Calculated properties

Q: What does r2SCAN give for an In atom (bonded to 5 O; 3.87 Å from the defect) at an O vacancy holding one H (charge +1; as H on metal; the missing O was bonded to 2 In and 2 Zn; nearest metals Zn at 1.8 Å, Zn at 1.9 Å, In at 2.0 Å, In at 2.6 Å and In at 3.7 Å) in non-crystalline In–Ga–Zn oxide with [In]:[Ga]:[Zn] = 4:2:3 (remark: not checked against measurements; a learned potential made the glass; without the cell's charged background, about 0.2 eV higher per unit of positive charge; with the core hole its sign may differ)?
A: The initial-state In 1s binding energy relative to the average for indium in the defect-free film is -0.06 eV and the initial-state indium 1s core-electron binding energy minus that of the same atom without the defect is 0.04 eV.

Task: estimate the r2SCAN result for an In atom (bonded to 6 O; 3.63 Å from the defect) at an O vacancy holding two H (charge +2; as one H on metal and a hydroxyl; the missing O was bonded to 2 In and 1 Ga; nearest metals Ga at 1.9 Å, In at 2.0 Å, In at 2.3 Å, Ga at 3.3 Å and Zn at 3.6 Å) in non-crystalline InGaZnO4 formed by cooling at 3 kelvin per picosecond (remark: not checked against measurements; a learned potential made the glass; without the cell's charged background, about 0.2 eV higher per unit of positive charge; with the core hole its sign may differ).
Answer: initial-state In 1s binding energy relative to the average for indium in the defect-free film -0.07 eV and initial-state indium 1s core-electron binding energy minus that of the same atom without the defect 0.06 eV

Task: estimate the r2SCAN result for an In atom (bonded to 6 O; 3.75 Å from the defect) at an O vacancy holding two H (charge +2; as one H on metal and a hydroxyl; the missing O was bonded to 2 In, 1 Ga and 1 Zn; nearest metals In at 2.1 Å, Zn at 2.2 Å, In at 2.2 Å, Ga at 2.4 Å and Ga at 3.7 Å) in amorphous In-Ga-Zn oxide (In:Ga:Zn = 10:1:1) (remark: not checked against measurements; a learned potential made the glass; without the cell's charged background, about 0.2 eV higher per unit of positive charge; with the core hole its sign may differ).
Answer: initial-state In 1s binding energy relative to the average for indium in the defect-free film 0.23 eV and initial-state indium 1s core-electron binding energy minus that of the same atom without the defect 0.13 eV

Task: estimate the r2SCAN result for an In atom (bonded to 6 O; 2.52 Å from the defect) at interstitial H (charge +1; as a hydroxyl; nearest metals In at 2.5 Å, In at 2.5 Å, In at 2.6 Å, In at 2.7 Å and In at 2.8 Å) in In2O3 (amorphous) (remark: not checked against measurements; a learned potential made the glass; without the cell's charged background, about 0.2 eV higher per unit of positive charge; with the core hole its sign may differ).
Answer: initial-state In 1s binding energy relative to the average for indium in the defect-free film 0.27 eV and initial-state indium 1s core-electron binding energy minus that of the same atom without the defect 0.23 eV

Q: What does r2SCAN give for an In atom (bonded to 5 O; 3.67 Å from the defect) at an O vacancy (charge +2; the missing O was bonded to 1 In, 1 Ga and 1 Zn; nearest metals Zn at 2.3 Å, Ga at 2.7 Å, In at 3.0 Å, In at 3.1 Å and Ga at 3.4 Å) in non-crystalline In–Ga–Zn oxide with [In]:[Ga]:[Zn] = 2:1:2 (remark: not checked against measurements; a learned potential made the glass; without the cell's charged background, about 0.2 eV higher per unit of positive charge; with the core hole its sign may differ)?
A: The initial-state In 1s binding energy relative to the average for indium in the defect-free film is -0.09 eV and the initial-state indium 1s core-electron binding energy minus that of the same atom without the defect is 0.01 eV.

Task: estimate the r2SCAN result for an In atom (bonded to 4 O; to 5 O without the defect; 3.87 Å from the defect) at an O vacancy (charge 0; the missing O was bonded to 1 In and 2 Ga; nearest metals Ga at 1.5 Å, Ga at 1.6 Å, In at 2.3 Å, In at 3.5 Å and Ga at 3.6 Å) in amorphous In-Ga oxide (In:Ga = 1:1) (remark: not checked against measurements; a learned potential made the glass; includes a lasting rearrangement of the glass; with the core hole its sign may differ).
Answer: initial-state In 1s binding energy relative to the average for indium in the defect-free film 0.28 eV and initial-state indium 1s core-electron binding energy minus that of the same atom without the defect -0.06 eV

Task: estimate the r2SCAN result for an In atom (neighbours O at 2.05, 2.07, 2.19, 2.19 and 2.35 Å; nearest metal In at 3.21 Å; 2.08 Å from the defect) at an O vacancy (charge +2; the missing O was bonded to 1 In and 2 Ga; nearest metals In at 2.1 Å, Ga at 2.6 Å, Ga at 2.7 Å, Zn at 3.2 Å and In at 3.3 Å) in amorphous In-Ga-Zn oxide (In:Ga:Zn = 2:1:1) (remark: not checked against measurements; a learned potential made the glass; without the cell's charged background, about 0.2 eV higher per unit of positive charge; with the core hole its sign may differ).
Answer: initial-state In 1s binding energy relative to the average for indium in the defect-free film 0.84 eV and initial-state indium 1s core-electron binding energy minus that of the same atom without the defect 0.78 eV

Task: estimate the r2SCAN result for an In atom (bonded to 5 O; 3.90 Å from the defect) at an O vacancy holding two H (charge 0; as two H on metals; the missing O was bonded to 1 In and 2 Ga; nearest metals Ga at 1.8 Å, In at 2.1 Å, Ga at 2.5 Å, Zn at 3.3 Å and Ga at 3.4 Å) in amorphous In-Ga-Zn oxide (In:Ga:Zn = 2:3:1) (remark: not checked against measurements; a learned potential made the glass; with the core hole its sign may differ).
Answer: initial-state In 1s binding energy relative to the average for indium in the defect-free film 0.16 eV and initial-state indium 1s core-electron binding energy minus that of the same atom without the defect -0.04 eV

Q: What does r2SCAN give for an In atom (bonded to 6 O; 2.31 Å from the defect) at an O vacancy holding one H (charge +1; as H on metal; the missing O was bonded to 3 In and 1 Ga; nearest metals Ga at 1.8 Å, In at 2.3 Å, In at 2.4 Å, In at 2.8 Å and In at 3.7 Å) in amorphous indium gallium oxide with an atomic In:Ga ratio of 3:1 (remark: not checked against measurements; a learned potential made the glass; without the cell's charged background, about 0.2 eV higher per unit of positive charge; with the core hole its sign may differ)?
A: The initial-state In 1s binding energy relative to the average for indium in the defect-free film is 0.75 eV and the initial-state indium 1s core-electron binding energy minus that of the same atom without the defect is 0.35 eV.